- TaNb4Si3 (I4/mcm), (100) surface, film 10.0 angstroms in thickness: PET-OMat-S (machine-learned potential) surface energy γ 2.42 J m-2
- Hf2Co2Au (P4/mbm), (100) surface, film 10.4 angstroms in thickness: r2SCAN surface energy γ 2.15 J m-2
- KH8N3 (C2221), neutral K vacancy, 48-atom cell: MGGAC cell spin magnetic moment 1 μ_B, largest local spin magnetic moment μ_spin 0.205 μ_B
- L12 TiRh3, (111) surface, film 11.0 angstroms in thickness: optB88-vdW E_vac − EF 4.62 eV
- Mo3Co2N (P4132): HSE12s largest local spin magnetic moment μ_spin 2.338 μ_B
- Na2PtS2 (Immm), (010) surface, film 9.9 angstroms in thickness: r2SCAN VBM depth below vacuum 4.87 eV
- Ni2Cu7 (P-31m): r2SCAN+rVV10 E_f 0.02 eV atom⁻¹
- WMo3Se5Te3 (P1), I_{Te} center (next to 2 Mo and 1 W), on 1 of 6 sublattice sites: HSE06+D3(BJ) (remark: doubtful: it includes the strain energy of another functional's geometry) ΔE_sub 0.92 eV
- FePd3 (P63/mmc), neutral B_{i} center, 24-atom supercell, Fe-rich conditions: PBEsol formation enthalpy 0.15 eV
- Ta2Nb3CN4 (P-6m2), Mo_{Nb} center (site 2 of 2), on 1 of 12 sublattice sites: r2SCAN ΔE_sub 1.23 eV
- Nb2WCN2 (P-6m2), neutral V_{C} center, cell size N_atoms = 24: OFR2 D(E) averaged from about 0.4 eV below to about 0.4 eV above EF 0.377 states/eV per atom
- Ca5Ir2Bi (Fmmm), neutral Ir_{Ca} center (14-fold site), 32-atom cell, chemical potentials of the pure elements: N12 (remark: doubtful: it includes the strain energy of another functional's geometry) formation enthalpy 1.37 eV